Calculations on AlCo8Ti3 (space group P3m1) with PBEsol yield a density of states within about 0.4 eV of the Fermi energy of 1.273 states/eV per atom, an electron spin polarization in an energy window around E_F of -13.17 % and a maximum local spin moment of 0.539 μB.
Calculations on ordered Bi2Te2Se0.5S0.5 (space group P2/m) with r²SCAN+D3(BJ) yield a volume per atom of 32.4 A^3/atom.